Calculated properties

Crystal  System  Theory  Remark  Result
amorphous Ga-Zn oxide (Ga:Zn = 5:1)  Zn atom (bonded to 5 O at 1.91 to 2.39 Å), defect-free, quenched sample 7  HSE06 on r2SCAN geometries  such values missed their lab check; a learned potential made the glass; the sign means little, as η is near 1  ⁶⁷Zn NMR quadrupolar coupling parameter C_Q -26.1 MHz
low-cristobalite SiO2 (101) facet terminated by single silanols at 4.9/nm²  C atom (in C4H10AlO3; bonded to 2 H, O and C) of the adsorbed product of the step O-AlEt2* + O3 → O-AlEt(CH2CH2-OOOH)* (earlier: AlEt3 monomer binds at O-H and loses Et as C2H6), at a coverage of 0.61/nm²  r2SCAN ΔSCF on r2SCAN+rVV10 geometries  its lab check passed, but had no case like this; the product may have lower forms  C 1s BE (vs. E_vac of the adsorbate-free surface, one-point calibration to experiment) 291.58 eV
gaseous WF2Cl2  name: dichlorodifluorotungsten  G0W0@ωB97X-D3(BJ)//ωB97X-D3(BJ)  not checked against measurements  binding energy of occupied level 7, counted from the highest, with levels of like energy grouped 13.8 eV; binding energy of occupied level 8, counted from the highest, with levels of like energy grouped 14.1 eV; binding energy of occupied level 9, counted from the highest, with levels of like energy grouped 14.3 eV; binding energy of occupied level 10, counted from the highest, with levels of like energy grouped 15.6 eV; binding energy of occupied level 11, counted from the highest, with levels of like energy grouped 16.1 eV; binding energy of occupied level 12, counted from the highest, with levels of like energy grouped 16.5 eV
monoclinic zirconium oxide  Nb on the Zr site neighboring Si on the Zr site, charge -1, spin 1, about C1 symmetry, nucleus: O with 3 Zr at 2.15 to 2.22 Å and 1 Nb at 2.30 Å, 2.3 Å from the atom with the most spin  hybrid DFT (HSE06)  -  oxygen-17 hyperfine interaction tensor eigenvalue closest to zero 0.84 MHz; principal component of A(¹⁷O) with the second-largest magnitude 1.02 MHz; principal component of A(¹⁷O) with the largest absolute value 3.95 MHz; core spin-polarisation contribution to A_iso(¹⁷O) 0.41 MHz